Simulation summary

Within PET-OMat-S (machine-learned potential), a neutral Hf-on-Pt antisite in HfPtNiZn in I-4m2, no. 119 (32-atom supercell, referenced to the pure elements) is found to have a formation energy of 2.68 eV.
A neutral In vacancy in PtInF6 in P-1 (32-atom cell, from the pure elements) was studied in HSE06 (remark: doubtful: it includes the strain energy of another functional's geometry), where its formation energy equals 3.61 eV.
A neutral Si vacancy in Rb2SiAs2 in Ibam, no. 72 (30-atom supercell, referenced to the pure elements) was studied in LDA (remark: doubtful: it includes the strain energy of another functional's geometry), where its formation energy equals 2.91 eV.
Within r²SCAN+D3(BJ)-ATM+SOC, a neutral Sc vacancy (5-fold site) in Sc3Pd2 in R-3, no. 148 (Sc-rich limit, 30-atom supercell) (remark: doubtful: it includes the strain energy of another functional's geometry) is found to have a formation energy of 2.60 eV.
Neutral C in an interstitial position in Y6AlSb2 in P-62m, no. 189 (27-atom supercell, referenced to the pure elements) was studied in LDA (remark: doubtful: it includes the strain energy of another functional's geometry), where its formation energy equals -0.83 eV.
Within rev-vdW-DF2, a neutral Y-on-Ge antisite (site 1 of 2) in Y8Ge5Te in I-4, no. 82 (28-atom supercell, referenced to the pure elements) (remark: doubtful: it includes the strain energy of another functional's geometry) is found to have a formation energy of 4.26 eV.
Within r2SCAN, a neutral Ni vacancy (site 2 of 4) in Ca3LaNi8 in R3m (36-atom cell, from the pure elements) is found to have a formation energy of 1.44 eV.
A neutral Ba vacancy (site 1 of 2) in Ba3ScTi2O9 in P-3m1, no. 164 (30-atom supercell, referenced to the pure elements) was studied in SOGGA (remark: doubtful: it includes the strain energy of another functional's geometry), where its formation energy equals 10.02 eV.
A neutral Rh-on-Ga antisite in Sc2Rh4ZnGa in P4/mmm (32-atom cell, from the pure elements) was studied in PBEsol, where its formation energy equals 2.98 eV.
A neutral Mn vacancy in MnF2 in Pbcn (24-atom cell, F-rich) was studied in PBEsol, where its formation energy equals -5.24 eV.
Within PET-OMat-S (machine-learned potential), a neutral Si-on-Mn antisite in LaMnFeSi2 in I-4m2 (25-atom cell, from the pure elements) is found to have a formation energy of 0.60 eV.
A neutral Pd vacancy (site 2 of 4) in CaMg2Pd9 in P4/mmm, no. 123 (24-atom supercell, referenced to the pure elements) was studied in OFR2 (remark: doubtful: it includes the strain energy of another functional's geometry), where its formation energy equals 1.33 eV.
A neutral Sn vacancy (4-fold site) in Sr2AuZn4Sn3 in P-4m2, no. 115 (30-atom supercell, referenced to the pure elements) was studied in HSE06 (remark: doubtful: it includes the strain energy of another functional's geometry), where its formation energy equals 1.15 eV.
Within MACE-MPA-0 (machine-learned potential), a neutral Ca-on-Ba antisite (site 1 of 2) in Ba3CaRu2O9 in P6_3/mmc, no. 194 (30-atom supercell, referenced to the pure elements) (remark: not the ground state) is found to have a formation energy of 0.46 eV.
A neutral Ga vacancy (site 6 of 8) in ordered GaP0.375As0.625 in Cm, no. 8 (32-atom supercell, referenced to the pure elements) was studied in r²SCAN+D3(BJ) (remark: doubtful: it includes the strain energy of another functional's geometry), where its formation energy equals 3.66 eV.
Neutral H in an interstitial position in ordered In0.125Ga0.875As in Pm, no. 6 (32-atom supercell, referenced to the pure elements) was studied in r2SCAN (remark: doubtful), where its formation energy equals 1.82 eV.